Simulation summary

* ZrGeO4 [I41/a], (101) surface, 13.3 Å film: LDA ionisation energy 6.24 eV
* AuCo2Hf2 [P4/mbm, #127]: r2SCAN near-Fermi-level density of states (DOS, window half-width ≈ 0.2 eV) 0.899 states/eV per atom
* LiP (lithium monophosphide) [P21/c, #14]: HSE06 calculated electronic band gap 1.49 eV
* SnPtBaGe2 [I4mm, #107], neutral point defect Ge_{Pt}, 25-atom host supercell: TM near-Fermi-level density of states (DOS, window half-width ≈ 0.4 eV) 0.336 states/eV per atom
* Pd3TeS2 [R32]: PBEsol (remark: doubtful: the cell and its end members may not have kept one structure) energy relative to the composition-weighted average of PdTe and PdS in their P63/mmc forms 43.54 meV atom⁻¹
* Y2SSeH2 [P-3m1, #164], (11-20) face, slab thickness = 7.5 Å: SG4 ionisation energy 4.93 eV
* Al5Co2 [P63/mmc, #194], point defect Sn_{Co} (12-fold site), on 1 of 8 sublattice sites: AM05 near-Fermi-level density of states (DOS, window half-width ≈ 0.4 eV) 0.382 states/eV per atom
* LuYO3 [R-3, #148], (10-11) face, slab thickness = 9.3 Å: GAM (remark: doubtful: it includes the strain energy of another functional's geometry) specific surface energy 1.62 J m-2
* ZnCuScMg [F-43m, #216], (110) face, slab thickness = 6.8 Å: v2-sregTM near-Fermi-level density of states (DOS, window half-width ≈ 0.2 eV) 0.708 states/eV per atom
* CuNi2Ti [P4/mmm, #123], (110) face, slab thickness = 8.6 Å: r2SCAN near-Fermi-level density of states (DOS, window half-width ≈ 0.2 eV) 0.484 states/eV per atom
* Ir8Si3Ge [Pm, #6]: PBEsol volume 13.5 A^3/atom
* GaZr2C [P63/mmc, #194], (10-10) face, slab thickness = 14.3 Å: PBEsol specific surface energy 2.42 J m-2
* AlZn2Pt5 [Pbam, #55], point defect Pd_{Pt} (next to 1 Al, 7 Pt and 4 Zn), on 1 of 20 sublattice sites: HSE06 substitutional energy -0.10 eV
* Ga2Al3N2P3 [P1], neutral Ga vacancy (next to 3 N and 1 P), 30-atom cell, from the pure elements: r2SCAN formation energy 4.44 eV
* InTi3N2 [P63/mmc, #194]: PBEsol near-Fermi-level density of states (DOS, window half-width ≈ 0.4 eV) 0.514 states/eV per atom
* Ga6NiLa2 [Fm-3m, #225], (311) face, slab thickness = 10.6 Å: SOGGA vacuum work function 3.67 eV
* Zn2Ag2CaBa [P-3m1, #164], (11-20) face, slab thickness = 4.7 Å: HSEsol+SOC vacuum work function 3.16 eV
* Ir7Cr [Fm-3m, #225], point defect Au_{Ir} (next to 12 Ir), on 1 of 28 sublattice sites: PBEsol lattice parameter along the a axis 7.629 Å, average of the 12 shortest interatomic distances from the doping site 2.740 Å, ΔV_atom/V_atom 0.633 %
* Cu3Fe4LaO12 [Im-3, #204], neutral point defect Cu_{Fe}, 40-atom host supercell: r2SCAN (remark: doubtful: the cells may differ in a second way, such as a distortion that only some of them made, so their differences needn't come from the stated change) near-Fermi-level density of states (DOS, window half-width ≈ 0.4 eV) 0.201 states/eV per atom, largest single-site spin moment (m_max) 3.742 μB
* InScN2 [P-4m2, #115], neutral point defect In_{Sc}, relative to the pure elements, supercell of 32 atoms: HSE06 (remark: doubtful: it includes the strain energy of another functional's geometry) formation energy 3.71 eV
* Sn3Pb4S7 [Imm2, #44], neutral point defect Sn_{S} (site 3 of 7), relative to the pure elements, supercell of 28 atoms: mBEEF (remark: doubtful: it includes the strain energy of another functional's geometry) formation energy 2.50 eV
* Zr2PdBi3 [P-4m2]: PBEsol near-Fermi-level density of states (DOS, window half-width ≈ 0.4 eV) 0.601 states/eV per atom
* YTlGeBr6 [P312]: r2SCAN directionally averaged hole effective mass (harmonic mean) 1.759 m_0
* Mo2NbTiN4 [P-6m2, #187], neutral point defect Nb_{Mo}, 32-atom host supercell: r2SCAN near-Fermi-level density of states (DOS, window half-width ≈ 0.4 eV) 0.376 states/eV per atom
* KClF6 [R-3, #148]: r2SCAN calculated largest gap near EF 3.500 eV, calculated E_LUMO − E_HOMO 3.500 eV
* FeLaSi3 [I4mm, #107], (100) face, slab thickness = 8.3 Å: PET-OMat-S (machine-learned potential) specific surface energy 1.21 J m-2
* In3Mg5Sr2 [P-4m2, #115], neutral point defect In_{Mg} (site 4 of 4), relative to the pure elements, supercell of 30 atoms: r2SCAN formation energy -0.92 eV
* Al4InCd3Sc4Ag4 [Immm, #71]: PBEsol near-Fermi-level density of states (DOS, window half-width ≈ 0.4 eV) 0.659 states/eV per atom, energy relative to the composition-weighted average of AgScInAl and AgScCdAl in their Pmmm forms 1.726 meV atom⁻¹
* LaIrZn [Pnma]: HSE06 calculated electronic band gap 0.00 eV
* PtZrSe4 [C2/m, #12], point defect I_{Se} (next to 3 Pt), on 1 of 24 sublattice sites: r2SCAN (remark: doubtful: it includes the strain energy of another functional's geometry) substitutional energy 0.92 eV
* Ge3Si2 [Imm2, #44], neutral point defect Si_{i}, Ge-rich limit, 30-atom supercell: HSE06 (remark: doubtful: it includes the strain energy of another functional's geometry) formation energy 4.48 eV
* Al5CuRh6 [Cmmm, #65]: r2SCAN+D3(BJ)-ATM volume 13.0 A^3/atom